First-principles data

1. Li5Au2Tl (I4/mmm), 197Au Mössbauer spectrum: r²SCAN Au Mössbauer ΔEQ 0.77 mm/s, EFG tensor eigenvalue Vzz for Au 7.26 ×10²¹ V/m², EFG asymmetry parameter η at the Au site 0.00
2. rubidium gold protactinium telluride (Rb₂Au₂PaTe₄) (C2/m, monoclinic), 197Au Mössbauer spectrum: r2SCAN+rVV10 Au Mössbauer ΔEQ 4.40 mm/s, EFG tensor eigenvalue Vzz for Au 40.9 ×10²¹ V/m², EFG asymmetry parameter η at the Au site 0.29
3. Y₅IrPd₂ intermetallic (Pbam, orthorhombic), 193Ir Mössbauer spectrum: r²SCAN Ir Mössbauer ΔEQ -3.97 mm/s, EFG tensor eigenvalue Vzz for Ir -25.6 ×10²¹ V/m², EFG asymmetry parameter η at the Ir site 0.18
4. Nd3NS3 (Pnma): r²SCAN hole-polaron mass m_pol 1.7 m₀
5. Ba₅Ag₂Sn intermetallic (I4/mcm, tetragonal): r²SCAN total magnetic moment per atom 0.04 μB/atom
6. Sm₂Be₂GeO₇ (P-42₁m, tetragonal): r²SCAN (remark: signs depend on the cell's orientation) electronic contribution to the electro-optic coefficient r63 -0.09 pm/V, electronic contribution to the electro-optic coefficient r41 -0.10 pm/V
7. yttrium iridium boride (YIrB₄) (Cmmm, orthorhombic): r²SCAN EFG asymmetry parameter η at the Y site 0.18, EFG tensor eigenvalue Vzz for Ir 3.30 ×10²¹ V/m², EFG asymmetry parameter η at the Ir site 0.35, magnitude of CQ(Ir) 65.2 MHz, highest ν_NQR(Ir) 33.2 MHz
8. SrCd2P2 (P-3m1): HSE06 + spin-orbit coupling intrinsic conductivity normalised by the relaxation time τ at 900 K 0.00052 ×10¹⁸ per Ω m s
9. iron silicide (Fe₅Si₃) (Cmmm, orthorhombic): r2SCAN + spin-orbit coupling magnetocrystalline anisotropy coefficient 0.067 MJ/m³, E_MAE 0.012 meV per magnetic atom
10. SrAu₂Bi₄ intermetallic (Cmmm, orthorhombic): r2SCAN+rVV10 magnitude of CQ(Au) 190 MHz, highest ν_NQR(Au) 95.2 MHz
11. ordered CdTe₀.₂S₀.₈ (R3m, rhombohedral), holes: r2SCAN + spin-orbit coupling (remark: The undoped crystal's own electrons and holes change the coefficient by 10 μV/K or more up to 10¹⁹ per cm³ at 300 K, up to 10¹⁹ at 600 K and up to 10²⁰ at 900 K, and the second set's often at heavier doping and lower temperature too. Those values, of which some even have their sign reversed, hang on the gap, and on giving electrons and holes the same relaxation time. r2SCAN can close a real gap. HSE06 gives these bands a gap of 0.31 eV) S at carrier concentration 1e+18 cm⁻³ and T = 300 K 3 μV/K
12. CoPd₃Cu intermetallic (C2/m, monoclinic): r2SCAN + spin-orbit coupling Co orbital moment for magnetization along [−0.42 0 1] 0.093 μB, Co orbital moment for magnetization along [0.32 0 1] 0.073 μB
13. KCrW2O8 (P-3m1): r2SCAN + spin-orbit coupling Cr orbital moment for magnetization along [−0.02 −0.04 1] -0.056 μB
14. Sr6Pd3Au (P21/m), 197Au Mössbauer spectrum: r²SCAN Au Mössbauer ΔEQ -1.57 mm/s, EFG tensor eigenvalue Vzz for Au -14.8 ×10²¹ V/m², EFG asymmetry parameter η at the Au site 0.01
15. CaSb₄Te₇ (P-3m1, trigonal): HSE06 + spin-orbit coupling Sa (undoped, 300 K) -38 μV/K, Sa (undoped, 600 K) -37 μV/K, Sa (undoped, 900 K) -17 μV/K, Seebeck coefficient Sc of the undoped material at room temperature 427 μV/K, Seebeck coefficient Sc of the undoped material at 600 K 398 μV/K
16. Bi₂WO₄(TeO₃)₂ (C2/c, monoclinic), electrons: HSE06 + spin-orbit coupling S at carrier concentration 1e+21 cm⁻³ and T = 300 K -37 μV/K
17. rubidium indium sulfide (Rb₆InS₄) (P6₃mc, hexagonal): r2SCAN+rVV10 formation energy relative to the convex hull 24 meV/atom, cohesion energy 3.00 eV atom⁻¹, volumetric mass density 3.32 g/cm³
18. chromium(III) metaphosphate (P2₁/c, monoclinic), 600 K: r2SCAN+U four-phonon scattering as a percentage of all scattering of heat-carrying phonons 21, tunnelling contribution as a percentage of thermal conductivity 37
19. Ba4CaMg3 (Pmmm): r²SCAN DOS(EF) 0.78 per eV per atom, bare electronic specific heat coefficient γ 14.64 mJ/(mol K²)
20. yttrium iridium arsenide (YIrAs) (P-62m, hexagonal), 193Ir Mössbauer spectrum: r²SCAN Ir Mössbauer ΔEQ -1.02 mm/s, EFG tensor eigenvalue Vzz for Ir -6.59 ×10²¹ V/m², EFG asymmetry parameter η at the Ir site 0.12
21. Ni2GeSe3 (Imm2): r2SCAN + spin-orbit coupling magnetocrystalline anisotropy coefficient 0.065 MJ/m³, E_MAE 0.025 meV per magnetic atom
22. barium iridium antimonide (BaIrSb₂) (Cmcm, orthorhombic): r2SCAN+rVV10 EFG tensor eigenvalue Vzz for Ir -6.56 ×10²¹ V/m², EFG asymmetry parameter η at the Ir site 0.59
23. lithium ozonide (Imm2, orthorhombic): r²SCAN Li RMS displacement per axis at 298 K 0.143 Å, O RMS displacement per axis at 298 K 0.121 Å
24. CdSnAs₁.₈P₀.₂ (I-42d, tetragonal), random alloy: HSE06 theoretical VBM–CBM gap 0.36 eV